Calculated properties

At the PBEsol on HSE06 geometries level, S on N's site next to a vacancy of N in wurtzite AlN in P63mc (charge -1, spin 1/2, about C1 symmetry, nucleus: Al with 3 N at 1.93 to 1.95 Å, 2.91 Å from the atom with the most spin) (remark: the isotropic part lacks core polarization) shows an isotropic ²⁷Al HFCC of 167 MHz and a ²⁷Al dipolar hyperfine coupling b (A_∥ = a_iso + 2b) of 12.5 MHz. At the PBEsol on HSE06 geometries level, Al-site Zn next to an Al vacancy in α-Al2O3 in R-3c (charge -2, spin 1, about C1 symmetry, nucleus: Al with 6 O at 1.80 to 2.06 Å, 1.87 Å from the atom with the most spin) (remark: the isotropic part lacks core polarization) shows an isotropic ²⁷Al HFCC of -7.89 MHz and a ²⁷Al dipolar hyperfine coupling b (A_∥ = a_iso + 2b) of 0.37 MHz.